DFT results

Q: What does PBEsol on HSE06 geometries give for Li on Al's site in wurtzite AlN (P63mc) (charge -1, spin 1/2, about C3v symmetry, nucleus: Li with 4 N at 1.95 to 2.37 Å, part of the defect, 2.37 Å from the atom with the most spin)?
A: The ⁷Li isotropic hyperfine coupling constant is 2.30 MHz, the ⁷Li dipolar hyperfine coupling T (A∥ = a_iso + 2T) is 1.61 MHz, the ⁷Li quadrupolar coupling constant CQ is -0.35 MHz and the net spin within the atom's Voronoi cell is 0.019 electrons.

Q: What does r2SCAN on HSE06 geometries give for Li on Ga's site next to Ti on Ga's site in β-Ga2O3 (C2/m) (charge +1, spin 1, on the Ga site with 4 O at a mean 1.84 Å and the Ga site with 6 O at a mean 2.00 Å, about C1 symmetry, nucleus: Li with 4 O at 1.84 to 1.95 Å, part of the defect, 1.93 Å from the atom with the most spin)?
A: The ⁷Li isotropic hyperfine coupling constant is -2.71 MHz, the ⁷Li dipolar hyperfine coupling T (A∥ = a_iso + 2T) is -1.06 MHz, the ⁷Li quadrupolar coupling constant CQ is 0.15 MHz and the net spin within the atom's Voronoi cell is -0.007 electrons.